First-principles data

TlIn3N4 (space group P3m1) was studied in PBEsol, where its volume per atom equals 16.0 Å³ per atom.
Within PBEsol, CoPdSi2 (space group P21) is found to have a DOS within ~0.2 eV of EF of 0.419 states/eV per atom.
Within LDA, Cu2SeTe (space group P-6m2) (+1.6% uniaxial strain along [0001]) is found to have a lowest zone-center optical phonon frequency (negative if imaginary) of 98.81 cm-1.
Within WC, rhombohedral InAlAsSb (space group R3m) (-3.6% biaxial strain in the (0001) plane) is found to have a calculated bandgap energy of 0.00 eV.